First-principles data

1. gaseous SiH3NSiH2: ωB97M-V//ωB97X-D3(BJ) (remark: not checked against measurements) adiabatic ionization potential 8.82 eV
2. pristine monoclinic HfO2(001), F atom (in F5W; bonded to W, and to Hf of the surface; F-W 1.93 Å, F-surface Hf 2.39 Å) of reacted WF6 (split into F5OW (with O from the slab, on Hf) and F (on Hf)), at a coverage of 0.95/nm²: r²SCAN ΔSCF on r²SCAN+rVV10 geometries (remark: not checked against measurements; the surface is metastable, as it has a lower form; other products may be lower) chemical shift ΔEb of the fluorine 1s binding energy relative to fluorine bonded to tungsten in WF6 vapour -0.98 eV, F 1s BE shift, initial-state part (reference: F bonded to W in gas-phase WF6) 0.23 eV, final-state effect on the F 1s core-electron binding energy shift from F bonded to W in gaseous WF6 -1.21 eV
3. Mo1 Si2 [#139], free-standing 1.26 nm diameter [100] nanowire, 30 atoms per unit cell, composition Mo10Si20, T = 300 K, transport along the wire axis: RPBE on rescaled r²SCAN geometries (remark: not checked against measurements) conductance in the ballistic limit (Fermi energy shifted by -0.2 eV) 8.12 G₀, conductance in the ballistic limit (Fermi energy shifted by -0.1 eV) 7.84 G₀, conductance in the ballistic limit (Fermi energy shifted by +0.1 eV) 7.00 G₀, conductance in the ballistic limit (Fermi energy shifted by +0.2 eV) 6.82 G₀
4. Al [#225], cleavage on the (111) plane, interlayer spacing 2.30 Å at the cleavage plane: r²SCAN (remark: not checked against measurements) relaxed work of separation W_sep in the 1×1 surface cell (both surfaces combined) 1.884 J/m2, sum of the unrelaxed surface energies of the two cleavage faces (γ1 + γ2) 1.888 J/m2, maximum traction under rigid separation 13.7 GPa, opening displacement at peak traction 0.49 Å, rigid separation energy per cut bond 0.27 eV
5. TiSi2 [Fddd], Rh migration by the vacancy mechanism, on Ti's site, paired with a vacancy of Ti, axes a < b < c, rich limits set by the pure elements or spontaneous vacancies, ignoring other compounds: r²SCAN (remark: this method missed its lab check; an upper bound; diffusion in real samples may be far faster) Q with thermal equilibrium vacancies (Ti-rich limit) 7.72 eV, Q with thermal equilibrium vacancies (Si-rich limit) 6.13 eV
6. diamond cubic Si [Fd-3m], C on Si's site next to a vacancy of Si, in its lowest form at each charge: r²SCAN relaxation volume (charge state +1, electron reservoir at the VBM) -23.8 Å3, relaxation volume in charge state +1 with the Fermi level at the conduction band minimum -26.6 Å3, sensitivity of the defect formation energy to biaxial tensile strain in the (001) plane, charge state +1, electron chemical potential at the VBM 182 meV/%, minimum ∂E_form/∂ε over orientations, uniaxial tension along [110] with lateral relaxation, charge state +1, Fermi level at Ev 12 meV/%, formation energy change per unit tensile strain under [110] uniaxial stress, highest value over orientations, q = +1, EF at the valence band maximum 159 meV/%
7. Ni1 P2 Zr1 [#129], after r2SCAN structural relaxation: LAK + Boltzmann transport with a constant relaxation time (remark: the same calculation in r2SCAN missed its lab check on Hall coefficients for a constant mean free path; a component's sign depends on the scattering that is assumed; so anisotropic that a polycrystal's value can lie far from the mean) ordinary RH (B ∥ a, B → 0, 295 K) -3.62 ×10⁻¹⁰ m³/C, low-field ordinary Hall coefficient RH at 295 K for B ∥ c -3.41 ×10⁻¹⁰ m³/C, orientationally averaged weak-field ordinary Hall coefficient at 295 K -3.55 ×10⁻¹⁰ m³/C
8. 2H-MoSe2:Nb (P63/mmc, [Nb] = 6.7×10²⁰ cm⁻³, 4.17% of Mo sites), layered crystal in bulk form, neutral dopant superlattice, r2SCAN+rVV10 cell parameters of the undoped host, SOC excluded: HSE06 on r²SCAN+rVV10 geometries (remark: this method missed its lab check) optical (conductivity) effective mass of holes in the c direction (undoped host, RBA, same carrier density) 1.23 m_e, optical mass m*_opt normal to c (undoped host, rigid bands, same hole concentration) 0.806 m_e
9. interstitial P in the subsurface of Al-terminated θ-CuAl2(001), P in its lowest-energy position at 2.15–4.3 Å depth, 1.4 atoms nm⁻²: rev-vdW-DF2 (remark: a whole plane shifted sideways, so it may depend on the slab's size; metastable, as a structure with a displaced host atom lies lower) Δz of P from the topmost clean-surface atoms (positive outward) -2.48 Å, minimum P–Al interatomic distance 2.42 Å, minimum P–Cu interatomic distance 2.50 Å, atoms-in-molecules (AIM) charge of phosphorus -1.83 e
10. Al3 Ni5 [#65], off-center O on Al's site, Al at 4j, with b > a: PBEsol + defect scattering theory (remark: not checked against measurements) Δρ0,avg/c in the dilute limit 28.3 μΩ cm per at.%
11. gaseous WF5(OH), name: pentafluoro(hydroxo)tungsten: ωB97M-V without VV10//ωB97X-D3(BJ) (remark: not checked against measurements) mean electronic polarisability at zero frequency 7.59 Å3
12. RuO4 adsorbed on bare rutile SnO2(110), coverage 0.78 per nm², intact: r²SCAN+rVV10 Bader charge on the adsorbate (net, positive for electron loss) -0.16 e, vacuum-level change caused by the adsorbate -0.56 eV